First-principles data

HSE06 predicts that the cubic barium fluorosilicate (110) surface in No. 225 (15.1 Å thick) has a computed minimum vertical band gap of 6.946 eV. optB88-vdW predicts that neutral V(Ti) (site 4 of 4) in tetragonal In2ZnTi9 in No. 123 (pure-element reservoirs, 24-atom supercell) (remark: doubtful: it includes the strain energy of another functional's geometry) has an E_form of 1.88 eV. PBEsol gives a neutral Cu vacancy (site 1 of 3) in Au3Cu5 in Cmmm (32-atom cell, Cu-rich) an E_form of 1.03 eV. HSE06 gives rhombohedral AlCoLa2O6 in No. 148 a computed energy gap of 4.06 eV. rMS-RPBEl gives hexagonal Co3Si in No. 194 an electronic density of states near the Fermi level (within about 0.4 eV) of 0.945 states/eV per atom. HSE06 predicts that Ru substituting for Rh in RhBO3 in R-3c (1 in 8) has a computed largest energy gap near the Fermi level of 2.441 eV, a computed E_gap (HOMO-LUMO) of 2.441 eV, a total magnetic moment per cell of 1 μ_B and a largest local magnetic moment (spin contribution) of 0.861 μ_B. MN15 gives monoclinic ordered Rb0.5K1.5TeBr4I2 in No. 6 (remark: doubtful: it includes the strain energy of another functional's geometry) a mixing enthalpy with respect to C2/m K2TeBr4I2 and C2/m Rb2TeBr4I2 of 1.323 meV atom⁻¹. r2SCAN gives tetragonal MgPb4SeS4 in No. 87 an average volume per atom of 25.6 Å³/atom. rev-vdW-DF2 predicts that triclinic Sb3Se2S in No. 1 has an electronic density of states near the Fermi level (within about 0.4 eV) of 0.163 states/eV per atom and a mixing enthalpy with respect to Imm2 SbSe and Imm2 SbS of 4.196 meV atom⁻¹. PBEsol predicts that the tetragonal SnIrCa (100) surface in No. 129 (4.4 Å thick) has a surface energy σ of 1.02 J m⁻². PBEsol gives orthorhombic PbZn2AgBa in No. 44 an electronic density of states near the Fermi level (within about 0.4 eV) of 0.484 states/eV per atom. AK13 predicts that cubic NbTiF6 in No. 225 has a largest local magnetic moment (spin contribution) of 1.804 μ_B. r2SCAN gives the cubic niobium monoxide (110) surface in No. 221 (6.9 Å thick) an electronic density of states near the Fermi level (within about 0.2 eV) of 0.691 states/eV per atom. PET-OMAD-S (machine-learned potential) gives neutral V(Cd) in orthorhombic cadmium diarsenide in No. 33 (Cd-rich limit, 24-atom supercell) an E_form of 1.20 eV. r2SCAN gives a (010)-cut slab of ZnNi2Sc2 (thickness ≈ 8 Å, indices referred to the ordered cell, Co substituted for the outermost Ni) a work function of 3.80 eV. PBEsol predicts that monoclinic Mg2Ge3O8 in No. 12 has a formation energy of -2.10 eV per atom.